Computed values

Within r²SCAN+rVV10, a single Cu self-adatom on Cu(100) under 3% biaxial tension (remark: not checked against measurements) is found to have a lowest-barrier direction's hop activation energy of 0.687 eV and an exchange-mechanism migration barrier of the adatom at the surface of 0.623 eV.